Computed values

formula  method  remark  site-to-site jump frequency per path along the easiest direction at 25 °C [s⁻¹]  site-to-site jump frequency per path along the easiest direction at 100 °C [s⁻¹]  site-to-site jump frequency per path along the easiest direction at 250 °C [s⁻¹]  site-to-site jump frequency per path along the easiest direction at 400 °C [s⁻¹]
isolated Nb adatom on single-layer MoS₂  transition-state theory on rev-vdW-DF2 with r2SCAN+rVV10's prefactor  the same calculation in r2SCAN+rVV10 missed its lab check on barriers  0.74  300  270000  1.2e+07
lone Co adatom on the Al-alloyed Ta(110) surface, with Al in 25% of top-layer sites  transition-state theory on RPBE with r2SCAN+rVV10's prefactor  not checked against measurements; the added element's arrangement is assumed  0.025  19  38000  2.6e+06
lone Cu adatom on the Sn-alloyed Mo(110) surface, with Sn in 25% of top-layer sites  transition-state theory on r2SCAN+rVV10  not checked against measurements; the added element's arrangement is assumed  6.5  1400  660000  2e+07
lone Mo adatom on the Mn-alloyed Ru(0001) surface, with Mn in 25% of top-layer sites  transition-state theory on PBEsol  not checked against measurements; the added element's arrangement is assumed  0.11  56  71000  3.7e+06